- HfV2Ga4 [I4/mmm], (001) surface: DFT-r2SCAN work function Φ 3.83 eV
- NiVO4 [C2/c, monoclinic]: DFT-r2SCAN E_form -1.86 eV/atom
- Mn3C2 [R-3c, rhombohedral]: DFT-r2SCAN maximum local magnetic moment 2.22 Bohr magnetons, saturation magnetisation μ_0M_s 1.65 T, magnitude of the spin polarization at the Fermi level 28 %, energy gain of the FM state over the most stable alternative spin configuration 78 meV per magnetic atom
- AlB2-type MgB2 [P6/mmm], (10-11) surface: DFT-r2SCAN surface formation energy 1.89 J/m2